With WC, we obtain for ordered Sn₀.₅Si₀.₅O₂ [Cmmm] a frequency of the lowest Γ-point optical mode (negative values denote imaginary frequencies) of 99.98 cm^-1. With GFN1-xTB (tight binding), we obtain for a 2D form of PtSe₂ (both in-plane lattice constants changed by -2%) a frequency of the lowest Γ-point optical mode (negative values denote imaginary frequencies) of 144.2 cm^-1. With r²SCAN, we obtain for cubic CaTiO₃ (remark: doubtful) a frequency of the lowest Γ-point optical mode (negative values denote imaginary frequencies) of -129.8 cm^-1. With GFN1-xTB (tight binding), we obtain for Al5P3As2 [I-4m2] a frequency of the lowest Γ-point optical mode (negative values denote imaginary frequencies) of 56.71 cm^-1. With GGA-PBEsol, we obtain for zinc-blende SiGe [F-43m] (-0.75% biaxial strain in the (001) plane) a frequency of the lowest Γ-point optical mode (negative values denote imaginary frequencies) of 409.5 cm^-1. With PET-OMat-S (machine-learned potential), we obtain for TaSnSi [P3₂12] a frequency of the lowest Γ-point optical mode (negative values denote imaginary frequencies) of 82.72 cm^-1. With PET-MAD-S 1.6 (machine-learned potential), we obtain for Ga₂S₂Se [Imm2] (+2.4% equibiaxial strain in (100), other strain components zero) a frequency of the lowest Γ-point optical mode (negative values denote imaginary frequencies) of 53.80 cm^-1. With GGA-PBEsol, we obtain for YBiIn₂O₆ [P3̄m1] a frequency of the lowest Γ-point optical mode (negative values denote imaginary frequencies) of 26.33 cm^-1. Calculations on a 2D form of GeSb₂Se₄ with GGA-PBE yield a frequency of the lowest Γ-point optical mode (negative values denote imaginary frequencies) of 28.56 cm^-1. Calculations on Ni3Sb [P63/mmc] with r²SCAN yield a frequency of the lowest Γ-point optical mode (negative values denote imaginary frequencies) of 103.5 cm^-1. Calculations on a 2D form of NbSe₂ with SevenNet-0 (machine-learned potential) yield a frequency of the lowest Γ-point optical mode (negative values denote imaginary frequencies) of 103.0 cm^-1. With GGA-PBEsol, we obtain for Hg₂Cd₂O₃Se [P4/mmm] a frequency of the lowest Γ-point optical mode (negative values denote imaginary frequencies) of -91.73 cm^-1. Calculations on Sn₂CGe [P4̄m2] (at 4 GPa) with r²SCAN yield a frequency of the lowest Γ-point optical mode (negative values denote imaginary frequencies) of 73.33 cm^-1. With GGA-PBEsol, we obtain for a 2D form of ordered Sn₀.₅Ge₀.₅Se a frequency of the lowest Γ-point optical mode (negative values denote imaginary frequencies) of 58.46 cm^-1. Calculations on TiCrC₂ [P4/mmm] with DFT-LDA (remark: not the ground state; doubtful) yield a frequency of the lowest Γ-point optical mode (negative values denote imaginary frequencies) of 253.1 cm^-1. With DFT-LDA, we obtain for CSi₂N₄ [P2₁/m] (uniaxial strain ∥ [010]: +2%) a frequency of the lowest Γ-point optical mode (negative values denote imaginary frequencies) of -117.7 cm^-1. With GGA-PBE, we obtain for a 2D form of HfSe₂ a frequency of the lowest Γ-point optical mode (negative values denote imaginary frequencies) of 89.39 cm^-1. Calculations on AlBNAs [P6̄m2] with DFT-LDA yield a frequency of the lowest Γ-point optical mode (negative values denote imaginary frequencies) of -78.21 cm^-1. Calculations on SrGaSn [P6₃/mmc] with GGA-PBEsol yield a frequency of the lowest Γ-point optical mode (negative values denote imaginary frequencies) of 38.74 cm^-1. With GGA-PBE, we obtain for LiTl₂InF₆ [Fm3̄m] (uniaxial strain ∥ [001]: +1%) a frequency of the lowest Γ-point optical mode (negative values denote imaginary frequencies) of 43.40 cm^-1, an ε∞ (isotropic average) of 3.070, an isotropically averaged refractive index n(λ → ∞) of 1.752 and an optical birefringence (extraordinary minus ordinary) of 0.000. Calculations on ordered Ge₀.₂₅Si₀.₇₅ [R3m] with DFT-LDA yield a frequency of the lowest Γ-point optical mode (negative values denote imaginary frequencies) of 94.61 cm^-1. Calculations on CuGa2SiN4 [P-6m2] with MACE-MPA-0 (machine-learned potential) yield a frequency of the lowest Γ-point optical mode (negative values denote imaginary frequencies) of -110.2 cm^-1. Calculations on KCuH₃ [I4/mcm] (uniaxial strain ∥ [110]: -2.4%) with GGA-PBEsol (remark: doubtful: the cells may differ in a second way, such as a distortion that only some of them made, so their differences needn't come from the stated change) yield a frequency of the lowest Γ-point optical mode (negative values denote imaginary frequencies) of 75.47 cm^-1. With GFN1-xTB (tight binding), we obtain for In₅NP₃As [Cm] a frequency of the lowest Γ-point optical mode (negative values denote imaginary frequencies) of 28.62 cm^-1.